{"formula": "ZnYAsO", "sg": "No. 129", "xc": "r2SCAN meta-GGA", "G-modulus [GPa]": 38.9, "elastic modulus (E) [GPa]": 101, "Poisson's coefficient ν": 0.30, "density ρ [g/cm³]": 5.91, "inverse volume compressibility [GPa]": 81.2, "universal anisotropy factor A_U": 1.5}
{"formula": "hexagonal Mn5Si3", "sg": "P63/mcm", "xc": "r2SCAN meta-GGA", "G-modulus [GPa]": 87.7, "elastic modulus (E) [GPa]": 219, "Poisson's coefficient ν": 0.25, "density ρ [g/cm³]": 5.89, "inverse volume compressibility [GPa]": 147, "universal anisotropy factor A_U": 0.48, "lab value": "density = 5.985 g/cm³ (X-ray)"}
{"formula": "ScFe4B2", "sg": "Cmmm", "xc": "r2SCAN meta-GGA", "G-modulus [GPa]": 87.5, "elastic modulus (E) [GPa]": 223, "Poisson's coefficient ν": 0.28, "density ρ [g/cm³]": 6.37, "inverse volume compressibility [GPa]": 163, "universal anisotropy factor A_U": 3.9}
{"formula": "GaAu5Ag", "sg": "No. 123", "xc": "r2SCAN meta-GGA", "G-modulus [GPa]": 18.9, "elastic modulus (E) [GPa]": 53.9, "Poisson's coefficient ν": 0.43, "density ρ [g/cm³]": 15.3, "inverse volume compressibility [GPa]": 128, "universal anisotropy factor A_U": 1.0}
{"formula": "Al4GaCu3Ca2", "sg": "No. 115", "xc": "r2SCAN meta-GGA", "G-modulus [GPa]": 29.9, "elastic modulus (E) [GPa]": 79.3, "Poisson's coefficient ν": 0.33, "density ρ [g/cm³]": 4.09, "inverse volume compressibility [GPa]": 75.6, "universal anisotropy factor A_U": 0.58}
{"formula": "Au5Ba6", "sg": "No. 71", "xc": "r2SCAN meta-GGA", "G-modulus [GPa]": 12.6, "elastic modulus (E) [GPa]": 33.3, "Poisson's coefficient ν": 0.32, "density ρ [g/cm³]": 7.89, "inverse volume compressibility [GPa]": 30.5, "universal anisotropy factor A_U": 0.45}
{"formula": "Al16Co3Sc4", "sg": "No. 123", "xc": "r2SCAN meta-GGA", "G-modulus [GPa]": 72.8, "elastic modulus (E) [GPa]": 178, "Poisson's coefficient ν": 0.22, "density ρ [g/cm³]": 3.52, "inverse volume compressibility [GPa]": 106, "universal anisotropy factor A_U": 0.18}
{"formula": "Cu7In", "sg": "Fm-3m", "xc": "r2SCAN meta-GGA", "G-modulus [GPa]": 49.5, "elastic modulus (E) [GPa]": 133, "Poisson's coefficient ν": 0.34, "density ρ [g/cm³]": 9.16, "inverse volume compressibility [GPa]": 142, "universal anisotropy factor A_U": 1.8}
{"formula": "BiSrO2F", "sg": "No. 11", "xc": "r2SCAN meta-GGA", "G-modulus [GPa]": 20.6, "elastic modulus (E) [GPa]": 53.3, "Poisson's coefficient ν": 0.29, "density ρ [g/cm³]": 6.10, "inverse volume compressibility [GPa]": 36.1, "universal anisotropy factor A_U": 2.0}
{"formula": "Al2CuIr2NiZr2", "sg": "No. 115", "xc": "r2SCAN meta-GGA", "G-modulus [GPa]": 52.9, "elastic modulus (E) [GPa]": 145, "Poisson's coefficient ν": 0.37, "density ρ [g/cm³]": 10, "inverse volume compressibility [GPa]": 185, "universal anisotropy factor A_U": 0.66}
{"formula": "ordered Hf0.25Zr0.75Se2", "sg": "No. 166", "xc": "r2SCAN+rVV10", "G-modulus [GPa]": 17.1, "elastic modulus (E) [GPa]": 43.8, "Poisson's coefficient ν": 0.28, "density ρ [g/cm³]": 5.72, "inverse volume compressibility [GPa]": 26.7, "universal anisotropy factor A_U": 10}
{"formula": "Sn2Sc6N", "sg": "No. 225", "xc": "r2SCAN meta-GGA", "G-modulus [GPa]": 43.8, "elastic modulus (E) [GPa]": 113, "Poisson's coefficient ν": 0.28, "density ρ [g/cm³]": 4.78, "inverse volume compressibility [GPa]": 86.9, "universal anisotropy factor A_U": 1.2}
{"formula": "Zn2PdNi", "sg": "No. 123", "xc": "r2SCAN meta-GGA", "G-modulus [GPa]": 64.0, "elastic modulus (E) [GPa]": 170, "Poisson's coefficient ν": 0.33, "density ρ [g/cm³]": 9.57, "inverse volume compressibility [GPa]": 164, "universal anisotropy factor A_U": 1.6}
{"formula": "Ni5HfP", "sg": "No. 123", "xc": "r2SCAN meta-GGA", "G-modulus [GPa]": 67.1, "elastic modulus (E) [GPa]": 181, "Poisson's coefficient ν": 0.35, "density ρ [g/cm³]": 9.74, "inverse volume compressibility [GPa]": 198, "universal anisotropy factor A_U": 0.23}
{"formula": "NaAlSe2O8", "sg": "No. 12", "xc": "r2SCAN meta-GGA", "G-modulus [GPa]": 35.4, "elastic modulus (E) [GPa]": 84.7, "Poisson's coefficient ν": 0.20, "density ρ [g/cm³]": 3.68, "inverse volume compressibility [GPa]": 34.8, "universal anisotropy factor A_U": 2.2}
{"formula": "Ga2Mn3Dy3Si", "sg": "No. 189", "xc": "r2SCAN meta-GGA", "G-modulus [GPa]": 54.3, "elastic modulus (E) [GPa]": 132, "Poisson's coefficient ν": 0.22, "density ρ [g/cm³]": 7.59, "inverse volume compressibility [GPa]": 77.9, "universal anisotropy factor A_U": 0.53}